Calculated properties

When Ga2PN in No. 123 is calculated with HISS, the calculated E_gap is 0.0 eV.
When Y3ScCu4 in No. 123 (in the unit cell of Y3ScIr4) is calculated with HSE06, the density of electronic states g(E) within roughly 0.2 eV on either side of the Fermi level is 0.504 states/eV per atom.
When InGa5Sb6 in No. 156 is calculated with PBEsol, the min. optical phonon freq. at Γ (imag. as negative) is 26.10 cm-1.
When Ga5N2PAs2 in No. 8 is calculated with r2SCAN (remark: without LO-TO splitting), the highest optical phonon frequency at Γ is 569 cm-1.
We ran PBEsol on indium(I) chloride (InCl) in No. 194 and found that its min. optical phonon freq. at Γ (imag. as negative) is -62.44 cm-1.
We ran vdW-DF-cx on Mg4Zn3CdIn4 in P-43m (remark: doubtful: it includes the strain energy of another functional's geometry) and found that its enthalpy of mixing ΔH_mix from the F-43m end members MgZnIn and MgCdIn is 1.689 meV per atom.
When Al2Te3Se2 in No. 8 is calculated with r2SCAN, the average nearest-neighbor distance around Se (CN = 3) is 2.706 angstrom and the average nearest-neighbor distance around Te (CN = 3) is 2.708 angstrom.
We ran LDA on ScMgAu2 in No. 123 (remark: doubtful) and found that its average electron speed at the Fermi level is 6.391 10⁵ m/s.
We ran PET-OMAD-S (machine-learned potential) on keutschite (AgCu2AsS4) and found that its C44 is 28.62 GPa, its Poisson's ratio (Voigt–Reuss–Hill average) is 0.365, its aggregate compressional wave velocity V_P is 4.695 km/s, its shear sound speed (polycrystalline) is 2.167 km/s and its θ_D from elastic constants is 272.6 K.
We ran PBEsol on CdHg2Zn2Se5 in No. 160 and found that its atomic volume is 26 Å^3/atom.
We ran HSE06 on CaSc2Cu3 in No. 123 and found that its density of electronic states g(E) within roughly 0.2 eV on either side of the Fermi level is 0.649 states/eV per atom.
In the lab, TaAl3 (I4/mmm) shows a = 5.433 Å (D0_22, enlarged cell, a is sqrt2 times conventional) and a density of 7.02 g/cm³ (298 K). When D022 tantalum trialuminide is calculated with r2SCAN, the a-axis lattice constant is 3.836 angstrom, the lattice parameter c is 8.504 angstrom, the mass density is 6.951 g/cc, the average distance from each atom to its closest neighbor is 2.712 angstrom, the min. Al–1NN distance is 2.712 angstrom and the longest Al–neighbour distance in the first coordination sphere is 2.863 angstrom.
When BaCuP in No. 194 is calculated with HSE06, the density of electronic states g(E) within roughly 0.2 eV on either side of the Fermi level is 0.025 states/eV per atom.
We ran PBEsol on Cs2PbH4 in No. 139 and found that its compression modulus is 17 GPa.
We ran LDA on SnSi5C6 in No. 1 and found that its formation energy from the elements is 0.4 eV/atom.
When LaBiO2S in No. 11 is calculated with HSE06+BSE, the index of refraction at 589 nm (excitons included) is 2.656.
We ran HSE06 on Cd4SnS5 in No. 139 and found that its atomic volume is 21 Å^3/atom.
When YAu in No. 63 is calculated with HSEsol, the min. optical phonon freq. at Γ (imag. as negative) is 73.89 cm-1.
We ran PBEsol on Sc3HgGa2 in P4/mmm and found that its formation energy from the elements is -0.6 eV/atom.
We ran PET-OMAD-S (machine-learned potential) on TaNbCo4Al6 in No. 139 ((100) in-plane biaxial strain of -1%) and found that its min. optical phonon freq. at Γ (imag. as negative) is 119.7 cm-1.
When Cs2LiAlCl6 in No. 225 (under biaxial strain of +2.25% in the (111) plane, other dimensions fixed) is calculated with HSE06, the average distance from each atom to its closest neighbor is 2.655 angstrom, the min. Al–1NN distance is 2.362 angstrom and the longest Al–neighbour distance in the first coordination sphere is 2.362 angstrom.
We ran PBEsol on Sr2ZnO2ClBr in I4mm and found that its compression modulus is 51 GPa.
When TiPdPtGa in No. 216 (in the unit cell of TiPdNiGa) is calculated with MACE-MPA-0 (machine-learned potential) (remark: without LO-TO splitting), the highest optical phonon frequency at Γ is 226 cm-1.
We ran r2SCAN on HfSnO4 in No. 141 (remark: without LO-TO splitting) and found that its highest optical phonon frequency at Γ is 864 cm-1.